A (001) slab of scheelite-type lead molybdate (film thickness 6.0 Å) was studied in r2SCAN meta-GGA, where its surface energy per unit area equals 0.29 J/m^2.
A (001) slab of ruthenium ditelluride [Pa-3, #205] (film thickness 9.7 Å) was studied in GGA-PBE, where its surface energy per unit area equals 0.81 J/m^2.
Within SevenNet-0 (machine-learned potential), a (100) slab of YGaAlN<sub>3</sub> [P2<sub>1</sub>, #4] (film thickness 15.3 Å) is found to have a surface energy per unit area of 1.41 J/m^2.
Within GGA-PBE, a (11-20) slab of TiNbN<sub>2</sub> [P3m1, #156] (film thickness 8.0 Å) is found to have a surface energy per unit area of 1.27 J/m^2.
A (111) slab of Cu3Au-type Pd<sub>3</sub>Sn (film thickness 4.7 Å) was studied in GGA-PBE, where its surface energy per unit area equals 1.11 J/m^2.
A (100) slab of KLaTi<sub>2</sub>O<sub>6</sub> [I-42m, #121] (film thickness 5.5 Å) was studied in GGA-PBEsol, where its surface energy per unit area equals 0.84 J/m^2.
The (100) surface of Nb2AsP [Imm2] (6.8 Å film) was studied in revPBE (remark: doubtful: it includes the strain energy of another functional's geometry), where its surface energy per unit area equals 2.14 J/m^2.
A (10-10) slab of hcp iron [P6<sub>3</sub>/mmc, #194] (film thickness 4.3 Å) was studied in PET-OMAD-S (machine-learned potential), where its surface energy per unit area equals 3.19 J/m^2. In the lab, Fe (δ, Im-3m) shows a mean surface energy of 2.08 J/m² (polycrystal).
Within SevenNet-0 (machine-learned potential), the (110) surface of rock-salt PbSe [Fm-3m] (4.4 Å film) is found to have a surface energy per unit area of 0.16 J/m^2.
Within DFT-LDA, a (0001) slab of ilmenite-type zinc metastannate (film thickness 14.3 Å) (remark: doubtful: it includes the strain energy of another functional's geometry) is found to have a surface energy per unit area of 0.51 J/m^2.
A (11-20) slab of GaBAs<sub>2</sub> [P3m1, #156] (film thickness 5.6 Å) was studied in PET-OMat-S (machine-learned potential), where its surface energy per unit area equals 0.39 J/m^2.
A (010) slab of ordered Ge<sub>0.5</sub>Si<sub>0.5</sub>O<sub>2</sub> [Cmmm, #65] (film thickness 12.3 Å) was studied in GGA-PBEsol, where its surface energy per unit area equals 1.10 J/m^2.
Within PET-OMat-S (machine-learned potential), a (100) slab of ZrOSe [P4/nmm, #129] (film thickness 9.1 Å) is found to have a surface energy per unit area of 0.82 J/m^2.
The (001) surface of α-PbO2-type GeO2 [Pbcn] (7.3 Å film) was studied in GGA-PBE (remark: doubtful), where its surface energy per unit area equals 1.08 J/m^2.
Within revPBE+D3(BJ), a (10-10) slab of gallium nitride (film thickness 8.4 Å) (remark: doubtful: it includes the strain energy of another functional's geometry) is found to have a surface energy per unit area of 2.20 J/m^2.
A (110) slab of Heusler VMn<sub>2</sub>Al [Fm-3m, #225] (film thickness 10.1 Å) was studied in MACE-MPA-0 (machine-learned potential), where its surface energy per unit area equals 2.34 J/m^2.